First-principles data

compound & symmetry & functional & remark & result \\
\hline
V$_{2}$LaKO$_{6}$ & #5 & r2SCAN+U & - & maximum atomic magnetic moment μ$_{max}$ 0.74 Bohr magnetons; spontaneous magnetization 0.00 T; FM stabilisation energy against the most favourable competing order -16 meV per magnetic atom \\
Sc4N & R-3m & r²SCAN & the magnetic order is undecided & maximum atomic magnetic moment μ$_{max}$ 0.46 Bohr magnetons; spontaneous magnetization 0.21 T; modulus of the electron spin polarization P(E$_{F}$) 5 %; FM stabilisation energy against the most favourable competing order 0.0 meV per magnetic atom \\
CrTmGe & #129 & r²SCAN & 4f moments left out & maximum atomic magnetic moment μ$_{max}$ 3.37 Bohr magnetons; spontaneous magnetization 0.00 T; modulus of the electron spin polarization P(E$_{F}$) 0.00 %; FM stabilisation energy against the most favourable competing order -469 meV per magnetic atom \\
WMn$_{2}$NiO$_{6}$ & #146 & r2SCAN+U & - & maximum atomic magnetic moment μ$_{max}$ 4.15 Bohr magnetons; spontaneous magnetization 0.00 T; FM stabilisation energy against the most favourable competing order -29 meV per magnetic atom \\
WCu$_{2}$O$_{6}$ & #60 & r²SCAN & - & maximum atomic magnetic moment μ$_{max}$ 0.98 Bohr magnetons; spontaneous magnetization 0.00 T; FM stabilisation energy against the most favourable competing order -70 meV per magnetic atom \\
GaIrFe & #44 & r2SCAN+rVV10 & - & maximum atomic magnetic moment μ$_{max}$ 3.08 Bohr magnetons; spontaneous magnetization 0.98 T; modulus of the electron spin polarization P(E$_{F}$) 41 %; FM stabilisation energy against the most favourable competing order 57 meV per magnetic atom \\
V$_{6}$Na$_{2}$O$_{15}$ & #11 & r2SCAN+U & - & maximum atomic magnetic moment μ$_{max}$ 0.42 Bohr magnetons; spontaneous magnetization 0.03 T; modulus of the electron spin polarization P(E$_{F}$) 34 %; FM stabilisation energy against the most favourable competing order -6 meV per magnetic atom \\
Co$_{4}$Fe$_{3}$ & #148 & r²SCAN & - & maximum atomic magnetic moment μ$_{max}$ 3.06 Bohr magnetons; spontaneous magnetization 2.40 T; modulus of the electron spin polarization P(E$_{F}$) 55 %; FM stabilisation energy against the most favourable competing order 77 meV per magnetic atom \\
NiBi$_{3}$O$_{6}$ & #2 & r2SCAN+U+rVV10 & the magnetic order is undecided & maximum atomic magnetic moment μ$_{max}$ 1.69 Bohr magnetons; spontaneous magnetization 0.05 T; FM stabilisation energy against the most favourable competing order 0.0 meV per magnetic atom \\
CoRhGe & Pnma & r²SCAN & - & maximum atomic magnetic moment μ$_{max}$ 1.30 Bohr magnetons; spontaneous magnetization 0.45 T; modulus of the electron spin polarization P(E$_{F}$) 67 %; FM stabilisation energy against the most favourable competing order 12 meV per magnetic atom \\
VZrGe$_{2}$ & #58 & r²SCAN & the magnetic order is undecided & maximum atomic magnetic moment μ$_{max}$ 1.10 Bohr magnetons; spontaneous magnetization 0.08 T; modulus of the electron spin polarization P(E$_{F}$) 3 % \\
CmPS$_{3}$ & #14 & r2SCAN+rVV10 & - & maximum atomic magnetic moment μ$_{max}$ 6.68 Bohr magnetons; spontaneous magnetization 0.00 T; FM stabilisation energy against the most favourable competing order -4 meV per magnetic atom \\
Rh$_{2}$Mn$_{2}$S$_{5}$ & #29 & r2SCAN+rVV10 & - & maximum atomic magnetic moment μ$_{max}$ 4.06 Bohr magnetons; spontaneous magnetization 0.00 T; FM stabilisation energy against the most favourable competing order -182 meV per magnetic atom \\
MoSr$_{2}$O$_{4}$ & #139 & HSE06 & - & maximum atomic magnetic moment μ$_{max}$ 0.94 Bohr magnetons; spontaneous magnetization 0.00 T \\
Mn$_{23}$Re$_{6}$ & #42 & r²SCAN & - & maximum atomic magnetic moment μ$_{max}$ 3.75 Bohr magnetons; spontaneous magnetization 0.00 T; modulus of the electron spin polarization P(E$_{F}$) 0.00 % \\
W$_{4}$Co$_{4}$Tl$_{5}$Na$_{2}$KO$_{20}$ & #1 & r2SCAN+U & - & maximum atomic magnetic moment μ$_{max}$ 2.48 Bohr magnetons; spontaneous magnetization 0.00 T; FM stabilisation energy against the most favourable competing order -51 meV per magnetic atom \\
FeBi$_{2}$Te$_{5}$ & #164 & r2SCAN+rVV10 & - & maximum atomic magnetic moment μ$_{max}$ 3.37 Bohr magnetons; spontaneous magnetization 0.00 T; FM stabilisation energy against the most favourable competing order -25 meV per magnetic atom \\
Ti$_{3}$S$_{4}$F & #1 & r2SCAN+rVV10 & the magnetic order is undecided & maximum atomic magnetic moment μ$_{max}$ 0.51 Bohr magnetons; spontaneous magnetization 0.04 T; modulus of the electron spin polarization P(E$_{F}$) 11 %; FM stabilisation energy against the most favourable competing order 3 meV per magnetic atom \\
Ru$_{2}$NaCs$_{3}$O$_{8}$ & #164 & r²SCAN & - & maximum atomic magnetic moment μ$_{max}$ 0.78 Bohr magnetons; spontaneous magnetization 0.00 T; FM stabilisation energy against the most favourable competing order -3 meV per magnetic atom \\
UNb3 & R-3m & r²SCAN & - & maximum atomic magnetic moment μ$_{max}$ 0.42 Bohr magnetons; spontaneous magnetization 0.08 T; modulus of the electron spin polarization P(E$_{F}$) 8 %; FM stabilisation energy against the most favourable competing order 47 meV per magnetic atom \\
Th2Mn3Ni7 & P-62m & r²SCAN & - & maximum atomic magnetic moment μ$_{max}$ 3.45 Bohr magnetons; spontaneous magnetization 0.00 T; modulus of the electron spin polarization P(E$_{F}$) 0.00 %; FM stabilisation energy against the most favourable competing order -103 meV per magnetic atom \\
RuFeSi & #63 & r²SCAN & - & maximum atomic magnetic moment μ$_{max}$ 2.68 Bohr magnetons; spontaneous magnetization 0.90 T; modulus of the electron spin polarization P(E$_{F}$) 50 %; FM stabilisation energy against the most favourable competing order 21 meV per magnetic atom \\
B2 BeCo & - & r²SCAN & - & maximum atomic magnetic moment μ$_{max}$ 0.51 Bohr magnetons; spontaneous magnetization 0.31 T; modulus of the electron spin polarization P(E$_{F}$) 64 %; FM stabilisation energy against the most favourable competing order 13.3 meV per magnetic atom \\
ZrMnPbO$_{5}$ & #156 & r2SCAN+U+rVV10 & the magnetic order is undecided & maximum atomic magnetic moment μ$_{max}$ 2.58 Bohr magnetons; spontaneous magnetization 0.00 T; modulus of the electron spin polarization P(E$_{F}$) 0.00 %; FM stabilisation energy against the most favourable competing order -7 meV per magnetic atom \\